DFT results

We ran harmonic transition-state theory on r²SCAN+rVV10//rev-vdW-DF2 on the reaction Ir(EtCp)(chd)* → Ir(cyclo[C(CHCH3)CHCHCHCH])(chd)* + H* on Ir(211) precovered with 7.7 O per nm² (1.82 nm² cell, chd: 1,3-cyclohexadiene) (remark: the same calculation in rev-vdW-DF2 missed its lab check on clean surfaces' barriers; an adsorbate's ring lies on the surface, and has nearly left its metal; DFT didn't follow the whole path; may be too fast, as any rise to the separated fragments isn't counted) and found that its 200 °C forward rate constant, log10(k/s⁻¹) is 2.1, its 300 °C forward rate constant, log10(k/s⁻¹) is 3.9 and its 400 °C forward rate constant, log10(k/s⁻¹) is 5.3.
We ran harmonic transition-state theory on optB88-vdW//rev-vdW-DF2 on the reaction Rh(MeCp)(chd)* → Rh(cyclo[CH2CHCHCHCHCH])(MeCp)* + H* on Rh(211) precovered with 7.9 O per nm² (1.78 nm² cell, chd: 1,3-cyclohexadiene) (remark: the same calculation in rev-vdW-DF2 missed its lab check on clean surfaces' barriers; the layer rearranges into a higher form than its reference, and a lower one may exist; an adsorbate's ring lies on the surface, and has nearly left its metal; the surface itself rearranges; may be too fast, as any rise to the separated fragments isn't counted) and found that its 200 °C forward rate constant, log10(k/s⁻¹) is 1.3, its 300 °C forward rate constant, log10(k/s⁻¹) is 3.0 and its 400 °C forward rate constant, log10(k/s⁻¹) is 4.3.